bare Cu(111) as against amorphous SiO₂ with 4.1 × 10¹⁴ OH/cm², initial uptake of (cyclopentadienyl)trimethoxohafnium with no inhibitor, partial pressure of the precursor: 10 Pa by transition-state theory on optB88-vdW//r²SCAN+rVV10 (no better than guessing on published processes) (remark: r2SCAN+rVV10 missed its lab check on sticking probabilities; first steps on ideal surfaces, not a film's selectivity; one patch of a glass that a learned potential made; the slab has a lower form; this approach missed its lab check on selectivity) → log10 of the uptake rate on Cu(111) over that on SiO2 (250 °C) -6.0